Computed values

## Cu<sub>3</sub>Pd<sub>4</sub>Y in P4/mmm, no. 123
r2SCAN meta-GGA results
C<sub>abs</sub>/V of a small sphere in water (400–700 nm): 13 μm²/μm³
C<sub>abs</sub>/V of a small sphere in water (700–1350 nm): 5.7 μm²/μm³

## Y3Pd12Ga in P4/mmm
r2SCAN meta-GGA results
C<sub>abs</sub>/V of a small sphere in water (400–700 nm): 10 μm²/μm³
C<sub>abs</sub>/V of a small sphere in water (700–1350 nm): 6.1 μm²/μm³

## Ga<sub>2</sub>Mg<sub>3</sub>Sr<sub>4</sub> in C2/m, no. 12
r2SCAN meta-GGA results
C<sub>abs</sub>/V of a small sphere in water (400–700 nm): 30 μm²/μm³
C<sub>abs</sub>/V of a small sphere in water (700–1350 nm): 5.7 μm²/μm³

## Sn<sub>4</sub>Pt<sub>3</sub> in R-3m, no. 166
r2SCAN meta-GGA results
C<sub>abs</sub>/V of a small sphere in water (400–700 nm): 13 μm²/μm³
C<sub>abs</sub>/V of a small sphere in water (700–1350 nm): 5.6 μm²/μm³

## Al<sub>5</sub>CoGd in P4/mmm, no. 123
r2SCAN meta-GGA results
C<sub>abs</sub>/V of a small sphere in water (400–700 nm): 12 μm²/μm³
C<sub>abs</sub>/V of a small sphere in water (700–1350 nm): 6.2 μm²/μm³

## Pd<sub>3</sub>RhSb<sub>2</sub> in Ibam, no. 72
r2SCAN meta-GGA results
C<sub>abs</sub>/V of a small sphere in water (400–700 nm): 19 μm²/μm³
C<sub>abs</sub>/V of a small sphere in water (700–1350 nm): 4.1 μm²/μm³

## SrCu4P2 in P42/mnm
r2SCAN meta-GGA results
C<sub>abs</sub>/V of a small sphere in water (400–700 nm): 15 μm²/μm³
C<sub>abs</sub>/V of a small sphere in water (700–1350 nm): 6.2 μm²/μm³

## AuMg<sub>2</sub>Ge in P4/mmm, no. 123
r2SCAN meta-GGA results
C<sub>abs</sub>/V of a small sphere in water (400–700 nm): 20 μm²/μm³
C<sub>abs</sub>/V of a small sphere in water (700–1350 nm): 1.5 μm²/μm³

## ScMgAgAu in F-43m
r2SCAN meta-GGA results
C<sub>abs</sub>/V of a small sphere in water (400–700 nm): 32 μm²/μm³
C<sub>abs</sub>/V of a small sphere in water (700–1350 nm): 4.6 μm²/μm³

## Sr3Cu2Ge4 in C2/m
r2SCAN meta-GGA results
C<sub>abs</sub>/V of a small sphere in water (400–700 nm): 15 μm²/μm³
C<sub>abs</sub>/V of a small sphere in water (700–1350 nm): 7.5 μm²/μm³

## LaYGa2 in Amm2
r2SCAN meta-GGA results
C<sub>abs</sub>/V of a small sphere in water (400–700 nm): 16 μm²/μm³
C<sub>abs</sub>/V of a small sphere in water (700–1350 nm): 5.8 μm²/μm³

## Pd2PtAg in R-3m
r2SCAN meta-GGA results
C<sub>abs</sub>/V of a small sphere in water (400–700 nm): 17 μm²/μm³
C<sub>abs</sub>/V of a small sphere in water (700–1350 nm): 3.5 μm²/μm³

## Sr2Ag3ZnGe4 in P-4m2
r2SCAN meta-GGA results
C<sub>abs</sub>/V of a small sphere in water (400–700 nm): 22 μm²/μm³
C<sub>abs</sub>/V of a small sphere in water (700–1350 nm): 7.1 μm²/μm³

## Fe4Si in I4/m
r2SCAN meta-GGA results
C<sub>abs</sub>/V of a small sphere in water (400–700 nm): 17 μm²/μm³
C<sub>abs</sub>/V of a small sphere in water (700–1350 nm): 5.6 μm²/μm³

## Pt<sub>2</sub>Pd<sub>7</sub>Ca<sub>2</sub>Sr in R-3m, no. 166
r2SCAN meta-GGA results
C<sub>abs</sub>/V of a small sphere in water (400–700 nm): 19 μm²/μm³
C<sub>abs</sub>/V of a small sphere in water (700–1350 nm): 4.9 μm²/μm³

## Zn<sub>16</sub>CuSc<sub>2</sub> in R3m, no. 160
r2SCAN meta-GGA results
C<sub>abs</sub>/V of a small sphere in water (400–700 nm): 10 μm²/μm³
C<sub>abs</sub>/V of a small sphere in water (700–1350 nm): 5.2 μm²/μm³

## calcium lanthanum gold silicide (CaLaAuSi3) in Fmmm, orthorhombic
r2SCAN meta-GGA results
C<sub>abs</sub>/V of a small sphere in water (400–700 nm): 12 μm²/μm³
C<sub>abs</sub>/V of a small sphere in water (700–1350 nm): 5.9 μm²/μm³

## Sn<sub>2</sub>AuRhLa in P4/nmm, no. 129
r2SCAN meta-GGA results
C<sub>abs</sub>/V of a small sphere in water (400–700 nm): 21 μm²/μm³
C<sub>abs</sub>/V of a small sphere in water (700–1350 nm): 7.1 μm²/μm³

## Ba2MgAg4Ga3 in P-4m2
r2SCAN meta-GGA results
C<sub>abs</sub>/V of a small sphere in water (400–700 nm): 29 μm²/μm³
C<sub>abs</sub>/V of a small sphere in water (700–1350 nm): 5.1 μm²/μm³

## InNbTa<sub>4</sub> in C2/m, no. 12
r2SCAN meta-GGA results
C<sub>abs</sub>/V of a small sphere in water (400–700 nm): 12 μm²/μm³
C<sub>abs</sub>/V of a small sphere in water (700–1350 nm): 4.0 μm²/μm³

## In<sub>12</sub>AgCa<sub>3</sub> in P4/mmm, no. 123
r2SCAN meta-GGA results
C<sub>abs</sub>/V of a small sphere in water (400–700 nm): 9.3 μm²/μm³
C<sub>abs</sub>/V of a small sphere in water (700–1350 nm): 1.8 μm²/μm³

## AlGa<sub>3</sub>Pt<sub>4</sub>Ca<sub>2</sub> in P-4m2, no. 115
r2SCAN meta-GGA results
C<sub>abs</sub>/V of a small sphere in water (400–700 nm): 28 μm²/μm³
C<sub>abs</sub>/V of a small sphere in water (700–1350 nm): 4.1 μm²/μm³

## Ga<sub>5</sub>Ag<sub>2</sub>Ca in Immm, no. 71
r2SCAN meta-GGA results
C<sub>abs</sub>/V of a small sphere in water (400–700 nm): 11 μm²/μm³
C<sub>abs</sub>/V of a small sphere in water (700–1350 nm): 3.0 μm²/μm³

## CaSr<sub>2</sub>GeN in P4/mmm, no. 123
r2SCAN+rVV10 results
C<sub>abs</sub>/V of a small sphere in water (400–700 nm): 9.3 μm²/μm³
C<sub>abs</sub>/V of a small sphere in water (700–1350 nm): 16 μm²/μm³